Crystal & Symmetry & System & Functional & Remark & Result \\
\hline
hexagonal Cu$_{3}$Sn & P6$_{3}$/mmc & - & DFT (PBEsol) & not checked against measurements & total EPC strength λ 0.293; transport electron-phonon coupling constant λ$_{tr}$ along a 0.339; transport electron-phonon coupling strength λ$_{tr}$ for current along c 0.287; logarithmic average phonon frequency ω$_{log}$ 11.3 meV \\
N$_{2}$H$_{4}$ adsorbed on silicon (100)-(2×1) terminated with one H per dimer atom & - & non-dissociative adsorption, θ = 0.85 nm⁻² & rev-vdW-DF2//r2SCAN+rVV10 & not checked against measurements & E$_{ad}$ (negative values indicate attraction to the surface) -0.28 eV \\
glassy InGaZnO$_{4}$ & - & Zn atom (bonded to 5 O; 3.93 Å from the defect) at interstitial H (charge +1; as a hydroxyl; nearest metals Zn at 2.5 Å, Ga at 2.5 Å, In at 2.6 Å, In at 3.4 Å and In at 3.4 Å) & DFT (r2SCAN) & not checked against measurements; a learned potential made the glass; without the cell's charged background, about 0.2 eV higher per unit of positive charge; with the core hole its sign may differ & initial-state ΔBE(Zn 1s) vs. the Zn mean in the defect-free film 0.12 eV; ΔE$_{B}$(Zn 1s, initial state) with respect to the same site in the defect-free cell 0.08 eV \\
amorphous mixed oxide of indium, gallium and zinc in the atomic proportions 1:4:1 & - & Ga atom (bonded to 6 O; to 5 O without the defect; 3.53 Å from the defect) at interstitial H (charge -1; as a hydroxyl; nearest metals Ga at 2.4 Å, Ga at 2.4 Å, Ga at 2.4 Å, Ga at 2.5 Å and Ga at 2.8 Å) & DFT (r2SCAN) & not checked against measurements; a learned potential made the glass; it may ionize in a larger cell; metals trap two of the electrons, and in HSE06 such forms are almost never as stable as charge +1; without the cell's charged background, about 0.2 eV higher per unit of positive charge; with the core hole its sign may differ & initial-state ΔBE(Ga 1s) vs. the Ga mean in the defect-free film -0.04 eV; ΔE$_{B}$(Ga 1s, initial state) with respect to the same site in the defect-free cell -0.21 eV \\
zb-AlN:Gd with Gd on 41.7% of cation sites & - & stress-free, Al$_{28}$Gd$_{20}$N$_{48}$ SQS supercell, one configuration & DFT-LDA & the same calculation in HSE06 missed its lab check; 4f levels left out & calculated E$_{g}$ (counting any defect levels) 2.02 eV \\
amorphous In-Ga-O with In:Ga = 2:1 & - & O atom (bonded to 2 In and 1 Ga; 3.46 Å from the defect) at an O vacancy holding two H (charge +2; as one H on metal and a hydroxyl; the missing O was bonded to 3 In and 1 Ga; nearest metals In at 2.1 Å, Ga at 2.1 Å, In at 2.4 Å, In at 2.6 Å and In at 3.3 Å) & HSE06 on r2SCAN geometries & such values missed their lab check; a learned potential made the glass & ¹⁷O NMR quadrupolar coupling parameter C_Q 4.58 MHz \\
beta-trisilicon tetranitride & P6$_{3}$/m & Fe interstitial (Fe$_\text{i}$), spin-polarized, total moment 2 μB at charge state 0 and 3 μB at charge state -1, not the lowest-energy structure but a metastable one at charge state 0 & DFT (r2SCAN) & a lower electronic state was found; such energies were too low in their lab check & vertical optical emission energy, conduction band to defect, charge 0 before capture 2.03 eV; vertical absorption energy for exciting an electron from the defect at charge -1 to the conduction band 3.72 eV; E$_{em}$ for hole capture at q = -1 (vertical, if radiative) 1.27 eV; vertical photoionisation energy for hole release from charge state 0 2.95 eV \\
monoclinic hafnium zirconate & Pc & Ga-on-Hf substitution (Ga$_\text{Hf}$), net spin moment: 0 μB for charge -1, 1 μB for charge -2 & HISS & one charge is never the lowest (negative U); from an extrapolated curve; such barriers missed their lab check, and real ones can be far lower & classical barrier to electron trapping by the defect in charge state -1, from configuration-coordinate curves 0.27 eV; nonradiative electron capture barrier in the Marcus approximation, charge state -1 before capture 0.24 eV \\